| Formula | Space group | System | Theory | Remark | Result |
|---|---|---|---|---|---|
| hexagonal WPF | P-6m2, No. 187 | - | LDA (VWN) | - | mean density of states in a window of roughly ±0.2 eV centred on E_F 0.898 states/eV per atom |
| trigonal WMoN2 (tungsten molybdenum nitride) | P-3m1, No. 164 | fixed TaMoN2 cell | LAK | - | mean density of states in a window of roughly ±0.2 eV centred on E_F 0.435 states/eV per atom; mean Fermi velocity ⟨v_F⟩ 7.363 10⁵ m/s |
| monoclinic Ta3NbC4 (tantalum niobium carbide) | C2/m, No. 12 | (001) in-plane biaxial strain of +2% | WC | - | mean density of states in a window of roughly ±0.2 eV centred on E_F 0.352 states/eV per atom |
| FeB-type titanium monosilicide | - | (001) in-plane biaxial strain of +1.5% | PBE | - | mean density of states in a window of roughly ±0.2 eV centred on E_F 0.317 states/eV per atom; elastic strain energy 5.449 meV/atom; average of the two in-plane principal stresses (tension taken as positive) 4.420 GPa |
| trigonal MoVC (molybdenum vanadium carbide) | P3m1, No. 156 | - | vdW-DF-C09 | - | mean density of states in a window of roughly ±0.2 eV centred on E_F 0.483 states/eV per atom; mean Fermi velocity ⟨v_F⟩ 4.692 10⁵ m/s |
| PdCu4Al4Sn | Cm | +1.5% biaxial strain in the (001) plane, other dimensions held | PBEsol | doubtful: the k-mesh, or the interpolation on it, may be too coarse | mean density of states in a window of roughly ±0.2 eV centred on E_F 0.246 states/eV per atom |
| B2 WMo | - | - | PBE | - | mean density of states in a window of roughly ±0.2 eV centred on E_F 0.529 states/eV per atom |
| orthorhombic CoVO4 (cobalt vanadium oxide) | Cmmm, No. 65 | - | LAK | - | mean density of states in a window of roughly ±0.2 eV centred on E_F 0.298 states/eV per atom |
| hexagonal VReSe4 (vanadium rhenium selenide) | P-6m2, No. 187 | external pressure of 3 GPa | rev-vdW-DF2 | - | mean density of states in a window of roughly ±0.2 eV centred on E_F 0.906 states/eV per atom; maximum local spin moment 0.001 μB |
| rhombohedral Fe2Pt intermetallic | R32, No. 155 | - | optB86b-vdW | - | mean density of states in a window of roughly ±0.2 eV centred on E_F 1.068 states/eV per atom; spin polarization near the Fermi level -52.18 %; maximum local spin moment 2.679 μB |
| tetragonal Co2HfSi2 (cobalt hafnium silicide) | I4/mmm, No. 139 | external pressure of 16 GPa | r²SCAN | - | mean density of states in a window of roughly ±0.2 eV centred on E_F 0.383 states/eV per atom |
| B2 CuTi | - | - | WC | - | mean density of states in a window of roughly ±0.2 eV centred on E_F 1.855 states/eV per atom; mean Fermi velocity ⟨v_F⟩ 2.030 10⁵ m/s |
| Fe2P-type dipalladium silicide | - | external pressure of 5 GPa | PBEsol | - | mean density of states in a window of roughly ±0.2 eV centred on E_F 0.217 states/eV per atom |
| Au2AgSn | P-6m2 | +0.8% biaxial strain in the (0001) plane | PBEsol | - | mean density of states in a window of roughly ±0.2 eV centred on E_F 0.505 states/eV per atom; mean Fermi velocity ⟨v_F⟩ 7.646 10⁵ m/s; elastic strain energy 0.722 meV/atom; average of the two in-plane principal stresses (tension taken as positive) 0.703 GPa |
| trigonal TiMoN2 (titanium molybdenum nitride) | P-3m1, No. 164 | - | PBE | doubtful | mean density of states in a window of roughly ±0.2 eV centred on E_F 0.295 states/eV per atom |
| 1T-titanium(IV) selenide | P-3m1, No. 164 | external pressure of 2 GPa | vdW-DF-C09 | - | mean density of states in a window of roughly ±0.2 eV centred on E_F 0.289 states/eV per atom; mean Fermi velocity ⟨v_F⟩ 4.300 10⁵ m/s |
| cubic LuNbMo4 intermetallic | F-43m, No. 216 | - | PBE | - | mean density of states in a window of roughly ±0.2 eV centred on E_F 0.515 states/eV per atom |
| rhombohedral Cd2SSe | R-3m, No. 166 | - | LDA | doubtful | mean density of states in a window of roughly ±0.2 eV centred on E_F 0.143 states/eV per atom |
| K | Fm-3m | - | WC | - | mean density of states in a window of roughly ±0.2 eV centred on E_F 0.754 states/eV per atom; mean Fermi velocity ⟨v_F⟩ 8.128 10⁵ m/s |
| orthorhombic SrCu2O3 (strontium copper oxide) | Cmmm, No. 65 | (010) in-plane biaxial strain of -3.6% | r²SCAN | - | mean density of states in a window of roughly ±0.2 eV centred on E_F 0.321 states/eV per atom; elastic strain energy 21.71 meV/atom; average of the two in-plane principal stresses (tension taken as positive) -7.611 GPa |
| CrB-type calcium monosilicide | - | uniaxial [010] strain of -1% | r²SCAN | - | mean density of states in a window of roughly ±0.2 eV centred on E_F 0.369 states/eV per atom; mean Fermi velocity ⟨v_F⟩ 3.940 10⁵ m/s |
| trigonal SnSi3Ge4 | P3m1, No. 156 | (11-20) in-plane biaxial strain of -1% | PBE | - | mean density of states in a window of roughly ±0.2 eV centred on E_F 0.027 states/eV per atom |
| tetragonal Sr2TiNbO6 (strontium titanium niobium oxide) | P4/mmm, No. 123 | (110) in-plane biaxial strain of -1.6% | PBEsol | - | mean density of states in a window of roughly ±0.2 eV centred on E_F 0.185 states/eV per atom; elastic strain energy 7.327 meV/atom; average of the two in-plane principal stresses (tension taken as positive) -5.845 GPa |
| B8 aluminium arsenide | - | - | PBE | - | mean density of states in a window of roughly ±0.2 eV centred on E_F 0.214 states/eV per atom; mean Fermi velocity ⟨v_F⟩ 6.509 10⁵ m/s; total energy per atom referenced to the wurtzite (B4) structure 240.1 meV/atom |
| cubic GaAlO3 (gallium aluminum oxide) | Pm-3m, No. 221 | - | RPBE | - | mean density of states in a window of roughly ±0.2 eV centred on E_F 0.466 states/eV per atom |
| tetragonal KCuNbN2 (potassium copper niobium nitride) | P-4m2, No. 115 | +1.6% biaxial strain parallel to (100), zero out-of-plane strain | revTPSS | - | mean density of states in a window of roughly ±0.2 eV centred on E_F 0.559 states/eV per atom |
| B2 VRu | - | - | LDA | - | mean density of states in a window of roughly ±0.2 eV centred on E_F 1.503 states/eV per atom; mean Fermi velocity ⟨v_F⟩ 3.240 10⁵ m/s; G_H 89.93 GPa; Hill Young's modulus E_H 244.7 GPa; second-order elastic constant C11 381.4 GPa; second-order elastic constant C12 248.2 GPa |
| cubic RhCo3 intermetallic | Pm-3m, No. 221 | - | PBEsol | - | mean density of states in a window of roughly ±0.2 eV centred on E_F 1.338 states/eV per atom; mean Fermi velocity ⟨v_F⟩ 2.800 10⁵ m/s; spin polarization near the Fermi level -52.65 %; maximum local spin moment 1.814 μB |
| B2 TiRu | Pm-3m, No. 221 | - | rSCAN | - | mean density of states in a window of roughly ±0.2 eV centred on E_F 0.243 states/eV per atom |
| hexagonal WHfSe2Te2 | P-6m2, No. 187 | - | LDA | - | mean density of states in a window of roughly ±0.2 eV centred on E_F 0.362 states/eV per atom |
| monoclinic PdNi3Ge2Si2 | Pm, No. 6 | - | PBEsol | - | mean density of states in a window of roughly ±0.2 eV centred on E_F 0.305 states/eV per atom |
| WTiS3Se | P3m1 | at 1.5 GPa | PBEsol | - | mean density of states in a window of roughly ±0.2 eV centred on E_F 0.276 states/eV per atom |